molybdenum vanadium sulfide MoVS4 in P-6m2, neutral H at an interstitial site, 24-atom cell by LDA => DOS within ~0.4 eV of EF 0.278 states/eV per atom
Si2CGe in P3m1, As on the Ge site (site 2 of 3), 1 in 9 by LDA => DOS within ~0.4 eV of EF 0.207 states/eV per atom
HfZr in P-6m2 by PBE (remark: doubtful: the average over energy may be far from the value at the Fermi level itself, and can even change the other way) => DOS within ~0.4 eV of EF 1.006 states/eV per atom
intermetallic Li2AuAgCd4 in R3m, neutral missing Cd atom (next to 1 Ag, 1 Au and 6 Li), 32-atom cell by PBE => DOS within ~0.4 eV of EF 0.304 states/eV per atom
Al4N3P in Amm2, neutral N self-interstitial, 32-atom cell by LDA => DOS within ~0.4 eV of EF 0.070 states/eV per atom
Ta3AlC2 MAX phase, Cd on the Al site, 16.7% Cd by r2SCAN (remark: doubtful) => DOS within ~0.4 eV of EF 0.217 states/eV per atom
hafnium niobium nitride HfNbN2 in P3m1 by RPBE => DOS within ~0.4 eV of EF 0.351 states/eV per atom
MnFe6Co in P4/mmm, Ir substituting for Co, 1 in 4 by AM05 => DOS within ~0.4 eV of EF 1.040 states/eV per atom, degree of spin polarisation around EF 24.77 %, cell spin magnetic moment 67.69 μ_B, largest atomic spin magnetic moment 2.358 μ_B
NbMoS2Se2 in P-6m2 by rev-vdW-DF2 => DOS within ~0.4 eV of EF 0.404 states/eV per atom
intermetallic Ag3Sn in P-6m2, Bi on the Sn site, 11.1% Bi by r2SCAN+D3(BJ) => DOS within ~0.4 eV of EF 0.313 states/eV per atom
bcc K by PBE => DOS within ~0.4 eV of EF 0.673 states/eV per atom, Voigt–Reuss–Hill shear modulus 2.83 GPa, isotropic Young's modulus in the Voigt–Reuss–Hill (VRH) scheme 7.48 GPa, elastic stiffness constant C11 9.20 GPa, elastic stiffness constant C12 5.91 GPa, elastic stiffness constant C44 4.07 GPa; vs lab value: shear modulus = 1.3 GPa (bcc), Young's modulus = 3.4 GPa, C11 = 3.69 GPa (bcc, single crystal), C12 = 3.14 GPa (A2, single crystal, 298 K, adiabatic), C44 = 1.88 GPa (cubic, single crystal, 295 K)
ordered Co2Hf0.5Zr0.5Si0.5Ge1.5 in Amm2 by WC => DOS within ~0.4 eV of EF 0.686 states/eV per atom, alloy formation enthalpy from the Cmmm parent compounds Co4HfZrSi4 and Co4HfZrGe4 -0.345 meV atom⁻¹
NbMoSi3C5 in Cm by PBEsol => DOS within ~0.4 eV of EF 0.517 states/eV per atom, alloy formation enthalpy from the Imm2 parent compounds Nb2Si3C5 and Mo2Si3C5 4.958 meV atom⁻¹
CSi7 in R3 by GFN1-xTB (tight binding) => DOS within ~0.4 eV of EF 0.218 states/eV per atom
ordered Sn0.25Ge0.75 in P3m1, Sb on the Sn site, 25% Sb by RPBE (remark: doubtful) => DOS within ~0.4 eV of EF 0.227 states/eV per atom
NiAs-type CrTe in P63/mmc, (11-20) surface, 8.2 Å film by PBE => DOS within ~0.4 eV of EF 0.513 states/eV per atom, degree of spin polarisation around EF 66.81 %, largest atomic spin magnetic moment 3.462 μ_B